First-principles data

Crystal; Symmetry; Case; Theory; Remark; Result
hexagonal La2O3; P-3m1; C on La's site, net spin 0 μB at charge -1 and 1 μB at charge -2, in a metastable form at charge -1; DD-r2SCAN; "it has rearranged away from the named sites; one charge is never the lowest (negative U); the same atoms are lower as another defect; such barriers missed their lab check, and real ones can be far lower"; "classical electron capture barrier at charge -1 from the configuration coordinate diagram 0.00 eV; E_b (Marcus), electron capture, q = -1 0.00 eV"
rhombohedral AlLaO₃; R3̄c; Co(Al) center, spin state with total moment 1 μB for defect charge +1 and 0 μB for defect charge 0; HISS; such barriers missed their lab check, and real ones can be far lower; "E_b,p (classical, CC diagram, q = 0 before capture) 0.02 eV; hole capture barrier from Marcus theory (initial charge state 0) 0.02 eV"
monoclinic ZrO2; P21/c; Se on O's site, on the O site with 3 Zr neighbours at a mean 2.09 Å, net spin 0 μB at charge +8 and 1 μB at charge +7; HSE06; "it has rearranged away from the named sites; one charge is never the lowest (negative U); an unsure charge correction; such barriers missed their lab check, and real ones can be far lower"; "classical electron capture barrier at charge +8 from the configuration coordinate diagram 1.90 eV; E_b (Marcus), electron capture, q = +8 0.52 eV"
GaAs; -; Os(Ga) center, spin state with total moment 1 μB for defect charge 0 and 2 μB for defect charge -1; HISS; "the spin is unsure; from an extrapolated curve; such barriers missed their lab check, and real ones can be far lower"; "classical electron capture barrier at charge 0 from the configuration coordinate diagram 0.08 eV; E_b,p (classical, CC diagram, q = -1 before capture) 1.99 eV"
argutite (GeO₂); -; V(Ge) center, spin state with total moment 1 μB for defect charge -3 and 0 μB for defect charge -4; HSE06; "the carrier changes its orbital on the way; such barriers missed their lab check, and real ones can be far lower"; "classical electron capture barrier at charge -3 from the configuration coordinate diagram 0.01 eV; E_b (Marcus), electron capture, q = -3 0.05 eV; hole capture barrier from Marcus theory (initial charge state -4) 0.12 eV"
monoclinic HfO₂; -; Si(Hf)-Si(Hf), spin state with total moment 1 μB for defect charge -1 and 0 μB for defect charge -2; r2SCAN; "one charge is never the lowest (negative U); such barriers missed their lab check, and real ones can be far lower"; "classical electron capture barrier at charge -1 from the configuration coordinate diagram 0.06 eV; E_b (Marcus), electron capture, q = -1 0.07 eV"
rutile TiO₂; -; Re(Ti) center, spin state with total moment 0 μB for defect charge +3 and 1 μB for defect charge +2; DD-r2SCAN; "depends on the cell's size; the host also self-traps holes; such barriers missed their lab check, and real ones can be far lower"; "E_b,p (classical, CC diagram, q = +2 before capture) 0.21 eV; hole capture barrier from Marcus theory (initial charge state +2) 0.22 eV"
Ge; -; S(Ge)-V(Ge), spin state with total moment 1 μB for defect charge -1 and 0 μB for defect charge -2; DD-r2SCAN; "less sure for a partly filled level; depends on the cell's size; from an extrapolated curve; such barriers missed their lab check, and real ones can be far lower"; classical electron capture barrier at charge -1 from the configuration coordinate diagram 0.16 eV
Si; -; Sb(Si)-Fᵢ, spin state with total moment 0 μB for defect charge +2 and 1 μB for defect charge +1; HISS; "one charge is never the lowest (negative U); the pair isn't bound at some charges; such barriers missed their lab check, and real ones can be far lower"; E_b,p (classical, CC diagram, q = +1 before capture) 0.29 eV
monoclinic ZnGaInO₄; P2/m; N(O)-Sn(In), with cation ordering, the In site having 6 O at 2.19 Å on average and the O site 1 Ga + 3 In at 2.15 Å on average, spin moment 1 μB at charge +3 and 2 μB at charge +2, metastable form taken at charge +2; r2SCAN; "it has rearranged away from the named sites; one charge is never the lowest (negative U); the pair isn't bound at some charges; one vibration describes it poorly; from an extrapolated curve; such barriers missed their lab check, and real ones can be far lower"; "classical electron capture barrier at charge +3 from the configuration coordinate diagram 0.27 eV; E_b (Marcus), electron capture, q = +3 0.22 eV; hole capture barrier from Marcus theory (initial charge state +2) 0.07 eV"
monoclinic Ga₂O₃; -; Al(Ga)-V(O), CN(O site) = 3 Ga at 1.91 Å on average, CN(Ga site) = 6 O at 2.00 Å on average, total moment 0 μ_B in the +2 charge state and 1 μ_B in the +1 charge state, using the metastable structure of the +2 charge state; HSE06; "one charge is never the lowest (negative U); the pair isn't bound at some charges; one vibration describes it poorly; from an extrapolated curve; such barriers missed their lab check, and real ones can be far lower"; "classical electron capture barrier at charge +2 from the configuration coordinate diagram 0.24 eV; E_b (Marcus), electron capture, q = +2 0.14 eV"
bixbyite Y₂O₃; -; Sn(Y) center, Y sublattice position coordinated by 6 O atoms, mean separation 2.28 Å, total spin magnetization 0 μB (charge state +1), 1 μB (charge state 0); DD-r2SCAN; "one charge is never the lowest (negative U); the host also self-traps holes; such barriers missed their lab check, and real ones can be far lower"; E_b,p (classical, CC diagram, q = 0 before capture) 1.94 eV
AlN; -; Ca(Al)-Hᵢ, spin state with total moment 1 μB for defect charge +1 and 0 μB for defect charge 0; DD-r2SCAN; "from an extrapolated curve; such barriers missed their lab check, and real ones can be far lower"; E_b,p (classical, CC diagram, q = 0 before capture) 0.01 eV
sapphire (Al₂O₃); -; vanadium incorporated on the Al sublattice, spin state with total moment 2 μB for defect charge 0 and 3 μB for defect charge -1; HISS; such barriers missed their lab check, and real ones can be far lower; "classical electron capture barrier at charge 0 from the configuration coordinate diagram 1.46 eV; E_b (Marcus), electron capture, q = 0 1.43 eV"
ordered Hf₀.₅Zr₀.₅O₂; Pc; C(O) center, at an O site coordinated by 2 Hf and 2 Zr (mean distance 2.19 Å), magnetic moment 0 μB in charge state +4 and 1 μB in charge state +3, metastable configuration in charge state +4; r2SCAN; "it has rearranged away from the named sites; from an extrapolated curve; such barriers missed their lab check, and real ones can be far lower"; classical electron capture barrier at charge +4 from the configuration coordinate diagram 0.59 eV
c-In₂O₃; -; Mg(In)-V(In), 6-fold O-coordinated In site (mean distance 2.18 Å) and 6-fold O-coordinated In site (mean distance 2.19 Å), total magnetic moment 4 μB for q = +2 and 3 μB for q = +1; HSE06; "the same atoms are lower as another defect; the host also self-traps holes; from an extrapolated curve; such barriers missed their lab check, and real ones can be far lower"; "E_b,p (classical, CC diagram, q = +1 before capture) 0.07 eV; hole capture barrier from Marcus theory (initial charge state +1) 0.07 eV"
cubic CaF₂; -; V(Ca) center, spin state with total moment 1 μB for defect charge -1 and 0 μB for defect charge -2; HISS; "one vibration describes it poorly; such barriers missed their lab check, and real ones can be far lower"; classical electron capture barrier at charge -1 from the configuration coordinate diagram 1.12 eV
alpha-quartz SiO₂; -; N(O)-Fᵢ, spin state with total moment 1 μB for defect charge +1 and 0 μB for defect charge 0; HISS; such barriers missed their lab check, and real ones can be far lower; "E_b,p (classical, CC diagram, q = 0 before capture) 0.10 eV; hole capture barrier from Marcus theory (initial charge state 0) 0.07 eV"
3C-SiC; F4̄3m; vanadium incorporated on the Si sublattice, spin state with total moment 0 μB for defect charge +1 and 1 μB for defect charge 0; r2SCAN; such barriers missed their lab check, and real ones can be far lower; "classical electron capture barrier at charge +1 from the configuration coordinate diagram 0.09 eV; E_b (Marcus), electron capture, q = +1 0.09 eV; E_b,p (classical, CC diagram, q = 0 before capture) 0.51 eV; hole capture barrier from Marcus theory (initial charge state 0) 0.46 eV"
ZnO; -; Os(Zn) center, total magnetic moment 2 μB for q = +2 and 3 μB for q = +1, metastable configuration at q = +2; HISS; "a lower electronic state was found; the spin is unsure; such barriers missed their lab check, and real ones can be far lower"; E_b,p (classical, CC diagram, q = +1 before capture) 0.41 eV
wurtzite GaN; P63mc; Be on Ga's site next to a vacancy of Ga, net spin 2 μB at charge +2 and 1 μB at charge +1; HSE06; "the same atoms are lower as another defect; from an extrapolated curve; such barriers missed their lab check, and real ones can be far lower"; classical electron capture barrier at charge +2 from the configuration coordinate diagram 1.77 eV
beta-Si₃N₄; -; B(Si)-V(N), N sublattice position coordinated by 3 Si atoms, mean separation 1.73 Å, total spin magnetization 0 μB (charge state +2), 1 μB (charge state +1); HISS; "one charge is never the lowest (negative U); from an extrapolated curve; such barriers missed their lab check, and real ones can be far lower"; classical electron capture barrier at charge +2 from the configuration coordinate diagram 0.71 eV
zircon-type HfSiO₄; -; Sb(Hf) center, spin state with total moment 0 μB for defect charge +1 and 1 μB for defect charge 0; r2SCAN; "one charge is never the lowest (negative U); from an extrapolated curve; such barriers missed their lab check, and real ones can be far lower"; classical electron capture barrier at charge +1 from the configuration coordinate diagram 0.91 eV
rutile SnO2; P42/mnm; Re on Sn's site, net spin 2 μB at charge +1 and 3 μB at charge 0; DD-r2SCAN; "from an extrapolated curve; such barriers missed their lab check, and real ones can be far lower"; E_b,p (classical, CC diagram, q = 0 before capture) 1.09 eV